Calculated properties

Compound, Case, Method, Minimum interatomic distance between Cl of the adsorbed molecule and Co of the substrate surface [Å], Minimum interatomic distance between Hf of the adsorbed molecule and Co of the substrate surface [Å], Hf height of the precursor above the pristine layer's top heavy atom [Å], net Bader charge of the adsorbed molecule [e]
bare Co(0001), "HfCl4 adsorbed on a full inhibitor layer of (dimethylamino)trimethylsilane (bound by SiMe3(NMe2) → SiC5H14N* + ½ H2; 2.0 per nm²), less one molecule per cell,, 1.47 nm² cell", r2SCAN+rVV10, 2.44, 2.42, -2.9, -0.60